Y4Hf2ZrO12 (P1) / hybrid DFT (HSE06) / computed band gap 5.82 eV
Zr$_{4}$Ru (#87), neutral ruthenium-site vacancy, 25-atom cell / r²SCAN+rVV10 / density of states within about 0.4 eV of the Fermi level 1.035 states/eV per atom
TaNiGe (#189), neutral germanium-site vacancy (next to 3 Ni and 6 Ta), 27-atom cell / r²SCAN-L / density of states within about 0.4 eV of the Fermi level 0.706 states/eV per atom
ScPt2Si (Cmcm) / DFT (r2SCAN) / volume 15.9 Å³ per atom
ordered Hg$_{0.25}$Zn$_{0.75}$Te (#25), substitutional arsenic impurity at the tellurium site (next to 2 Hg and 2 Zn), 1 in 16 / DFT (PBEsol) (remark: doubtful) / substitution energy 0.84 eV
ordered Ge$_{0.25}$Si$_{0.75}$ (#59), neutral silicon-site vacancy (next to 1 Ge and 3 Si), 32-atom cell, Si-rich / DFT (r2SCAN) / defect formation energy 3.95 eV
Hf$_{2}$TaSSe$_{5}$ (#8), sheet, 1 layer / HSE12s / density of states within about 0.2 eV of the Fermi level 0.273 states/eV per atom
Sn$_{2}$PtSe$_{6}$ (#148) / DFT (LDA) / mean electron mass 0.68 electron masses
MoReS$_{3}$Se (#10), sheet, 4 layers / DFT (LDA) / computed band gap 0.00 eV
wurtzite-derived magnesium germanium nitride, substitutional bismuth impurity at the magnesium site, 12.5% Bi / r²SCAN+rVV10 / net spin moment of the cell 1 μB / largest spin moment on one atom 0.188 μB
Y2CuSe (P21/m) / optB88-vdW / density of states within about 0.4 eV of the Fermi level 0.693 states/eV per atom
ordered Si$_{0.5}$Sn$_{0.5}$ (#199), (110) face, 10.1 Å film, hydrogen-capped / DFT (PBEsol) / surface energy relative to the bulk and H2 molecules 0.369 J/m²